Simulation summary

compound & case & theory & remark & binding energy of the reactant to the surface (negative if bound) [eV] & reaction energy from separated reactants to separated products [eV] & ΔE (separated reactants → adsorbed products, before desorption) [eV] & energy change on desorption of the product molecule (adsorbed → gas) [eV] \\
\hline
α-cristobalite SiO2(101) slab with 4.9 single Si–OH groups per square nanometer of surface & reaction O-SiHCl2* + H2 → O-SiH2Cl* + HCl (co-reactant's ligand exchange; following O-H* + SiHCl3 → O-SiHCl2* + HCl; the grafted Si is bonded to one O of the surface), simulation box cross-sectional area: 1.63 nm2 & HSE06-D3(BJ)//r2SCAN+rVV10 with a CCSD(T) cluster correction & not checked against measurements & -0.07 & 0.98 & 0.80 & 0.19 \\